- MgZn₅Te₆ (space group P3m1), +1.6% biaxial strain parallel to (101̄0): DFT-PBEsol (remark: doubtful) ε∞ (isotropic average) 8.428, polarization-averaged long-wavelength refractive index 2.903
- Cs₂Ca₂AsSb (space group P4mm): DFT-r2SCAN ε∞ (isotropic average) 5.515, polarization-averaged long-wavelength refractive index 2.348, birefringence (ne − no) -0.093
- GaAsSiTe (space group P3m1): HLE16 (remark: doubtful) ε∞ (isotropic average) 8.329, polarization-averaged long-wavelength refractive index 2.886
- SrAl₂B₂O₇ (space group R32): DFT-r2SCAN ε∞ (isotropic average) 2.367, polarization-averaged long-wavelength refractive index 1.538, birefringence (ne − no) -0.068
- AgZn3InTe5 (space group P1): DFT-PBEsol (remark: doubtful) ε∞ (isotropic average) 9.836, polarization-averaged long-wavelength refractive index 3.136
- BiNbO4 (space group Cmc21), +1% biaxial strain in the (001) plane: r2SCAN+D3(BJ) ε∞ (isotropic average) 5.928, polarization-averaged long-wavelength refractive index 2.435
- KNaCdSnS4 (space group I-4): r2SCAN+D3(BJ)-ATM ε∞ (isotropic average) 4.371, polarization-averaged long-wavelength refractive index 2.091, birefringence (ne − no) -0.084
- K2HfCl2I4 (space group C2/m): DFT-PBEsol ε∞ (isotropic average) 4.006, polarization-averaged long-wavelength refractive index 2.002